Q: What does rev-vdW-DF2 give for a sheet of PbHgTe2 (two layers, parallel, Te over Hg) (remark: doubtful)?
A: The conduction band minimum below the vacuum level is 4.98 eV.

Task: estimate the PBEsol result for orthorhombic Sc2TaNbRu2Fe2 [Pma2] (2 + 2 superlattice) (remark: doubtful).
Answer: maximum spin magnetic moment on a single atom 0.257 μB

Task: estimate the SevenNet-l3i5 (machine-learned potential) result for hexagonal Ni2MnFe [P-6m2] (2 + 2 superlattice).
Answer: atomic volume 10.8 Å^3/atom

Q: What does LDA give for hexagonal Ti4Al2CN [P-6m2] (2 + 2 superlattice)?
A: The atomic volume is 12.9 Å^3/atom.

Q: What does r²SCAN give for orthorhombic WB4 [Immm]?
A: The formation energy from the elements is -0.12 eV atom⁻¹.

Task: estimate the rev-vdW-DF2 result for trigonal HfSSe [P3m1].
Answer: atomic volume 23.2 Å^3/atom

Task: estimate the HSE06 result for monoclinic Pb2Cd2Se2TeS [Pm] (1 + 1 superlattice).
Answer: calculated band gap 0.93 eV

Task: estimate the PBE+D3(BJ) result for a sheet of In2SeS (two layers, parallel, Se over S) (remark: doubtful).
Answer: VBM depth below vacuum 6.17 eV

Q: What does PBEsol give for monoclinic PdRuCo8 [P2/c] (2 + 2 superlattice)?
A: The average distance from Ru to its 12 nearest neighbors is 2.534 Å and the average distance from Pd to its 12 nearest neighbors is 2.554 Å.

Q: What does PBEsol give for rhombohedral Bi2ScAlO6 [R3m] (1 + 1 superlattice)?
A: The m_h* (harmonic average over directions) is 1.528 m₀.

Q: What does PBEsol give for rhombohedral Li2TaNbO6 [R3] (2 + 2 superlattice)?
A: The volumetric mass density is 6.097 g cm⁻³, the mean nearest-neighbor separation is 1.925 Å, the unit cell dimension a is 5.127 Å, the lattice constant c is 27.54 Å, the average distance from Ta to its 6 nearest neighbors is 1.988 Å and the average distance from Nb to its 6 nearest neighbors is 1.992 Å.

Q: What does PBEsol give for orthorhombic ScVAl2Sb2 [F222]?
A: The density of states N(E) averaged over approximately E_F ± 0.4 eV is 0.602 states/eV per atom.

Task: estimate the LDA result for a sheet of CrPCl (two layers, parallel, P over Cl).
Answer: net magnetization 0.67 μ_B/atom

Q: What does rev-vdW-DF2 give for hexagonal MoVSe4 [P-6m2]?
A: The volumetric mass density is 6.319 g cm⁻³, the mean nearest-neighbor separation is 2.516 Å, the unit cell dimension a is 3.311 Å, the lattice constant c is 12.81 Å and the average distance from Se to its 3 nearest neighbors is 2.516 Å.

Task: estimate the r²SCAN result for orthorhombic Al3PSbAs [Pmm2] (1 + 1 superlattice).
Answer: formation energy from the elements -0.50 eV atom⁻¹

Q: What does PBE give for orthorhombic Cd2MgZnSeTe3 [Pmm2] (2 + 2 superlattice)?
A: The calculated band gap is 0.85 eV.